formula & space group & functional & per-atom electron population of the occupied Th(5f) states & occupied Th 5f band center relative to the Fermi level [eV] & per-atom electron population of the occupied Se(4p) states & occupied Se 4p band center relative to the Fermi level [eV] \\
\hline
ThCe$_{2}$K$_{3}$Se$_{6}$ & C2/m, monoclinic & r²SCAN+rVV10 & 0.6 & -3.39 & 4.8 & -3.92 \\